First-principles data

Q: What does r2SCAN+U give for monoclinic CrSO4F (C2/c)?
A: The maximum local magnetic moment is 2.39 μ_B, the saturation magnetization is 0.00 T and the energy by which FM order is favored over the best competing order is -3 meV per magnetic atom.

Task: estimate the r2SCAN+U result for KCrSnO4 (Pm).
Answer: maximum local magnetic moment 2.48 μ_B, saturation magnetization 0.00 T and energy by which FM order is favored over the best competing order -6 meV per magnetic atom

Task: estimate the DFT (r2SCAN) result for Ca2UOs2 (P4/mbm).
Answer: maximum local magnetic moment 0.88 μ_B, saturation magnetization 0.17 T, abs((N_↑ − N_↓)/(N_↑ + N_↓)) at EF 32 % and energy by which FM order is favored over the best competing order 41 meV per magnetic atom

Q: What does r2SCAN+rVV10 give for tetragonal MnAgSe2 (I-42d)?
A: The maximum local magnetic moment is 3.94 μ_B, the saturation magnetization is 0.47 T, the abs((N_↑ − N_↓)/(N_↑ + N_↓)) at EF is 100 % and the energy by which FM order is favored over the best competing order is 101 meV per magnetic atom.

Task: estimate the r2SCAN+U result for CdMn4O5 (R-3m).
Answer: maximum local magnetic moment 4.26 μ_B, saturation magnetization 0.00 T and energy by which FM order is favored over the best competing order -57 meV per magnetic atom

Task: estimate the DFT (r2SCAN) result for hexagonal Pd2IrCo2 (P-6m2) (remark: the magnetic order is undecided).
Answer: maximum local magnetic moment 2.26 μ_B, saturation magnetization 0.94 T, abs((N_↑ − N_↓)/(N_↑ + N_↓)) at EF 67 % and energy by which FM order is favored over the best competing order 2 meV per magnetic atom

Task: estimate the r2SCAN+U result for tetragonal Mn2Cs9O2F9 (I4/mmm).
Answer: maximum local magnetic moment 4.19 μ_B, saturation magnetization 0.00 T and energy by which FM order is favored over the best competing order -30 meV per magnetic atom

Task: estimate the r2SCAN+U result for CoSiF6 (P312).
Answer: maximum local magnetic moment 2.68 μ_B, saturation magnetization 0.00 T and energy by which FM order is favored over the best competing order -1 meV per magnetic atom

Q: What does DFT (r2SCAN) give for LaMn2SiC (Cmcm)?
A: The maximum local magnetic moment is 2.59 μ_B, the saturation magnetization is 0.00 T, the abs((N_↑ − N_↓)/(N_↑ + N_↓)) at EF is 0.0 % and the energy by which FM order is favored over the best competing order is -111 meV per magnetic atom.

Q: What does r2SCAN+U give for CaCo2O4 (Cmcm)?
A: The maximum local magnetic moment is 2.90 μ_B, the saturation magnetization is 0.00 T and the energy by which FM order is favored over the best competing order is -139 meV per magnetic atom.

Q: What does r2SCAN+U give for rhombohedral W2Tl3Cl9 (R3m)?
A: The maximum local magnetic moment is 1.81 μ_B, the saturation magnetization is 0.00 T and the energy by which FM order is favored over the best competing order is -90 meV per magnetic atom.

Q: What does DFT (r2SCAN) give for orthorhombic CrBiCs5O3 (Cmcm)?
A: The maximum local magnetic moment is 1.37 μ_B, the saturation magnetization is 0.00 T and the energy by which FM order is favored over the best competing order is -94 meV per magnetic atom.